Computed values

Calculations on Ag2TeO4 (C2/m) (at 600 K) with r2SCAN yield a third-order anharmonic force in classically sampled thermal configurations as a percent of the harmonic force of 25, a percentage of the inverse lifetime of heat-carrying phonons due to four-phonon collisions of 23 and a Wigner coherence term as a percentage of total κL of 14.
Calculations on tetragonal AgCu2TaS4 (P-42m, no. 111) with r2SCAN yield a static εr of 5.7.
Calculations on monoclinic Th(SeO3)2 (P21/c, no. 14) with r2SCAN yield a maximum polar LO phonon wavenumber of 877 cm⁻¹.
With r2SCAN, we obtain for cubic NiCo4S8 (F-43m, no. 216) a mean force-constant self-term for Ni of 175 N/m, a mean force-constant self-term for Co of 175 N/m and a mean force-constant self-term for S of 156 N/m.